Calculated properties

1. amorphous SiO2 surface with an OH density of 4.1 nm⁻², reaction O-H* + Hf(NMe2)4 → O-Hf(NMe2)3* + HNMe2 (Hf(NMe2)4 = tetrakis(dimethylamido)hafnium) at a full inhibitor layer of 1,3-diisopropylimidazol-2-ylidene (bound by IiPr + H* → C9H17N2*; 0.7 per nm²), 1.45 nm² cell: r2SCAN+rVV10 (remark: not checked against measurements; from a constrained structure, not a true saddle; one patch of a glass that a learned potential made; the slab has a lower form) transition-state energy (relative to the separated reactants) -1.12 eV, activation barrier (from the adsorbed state) 0.39 eV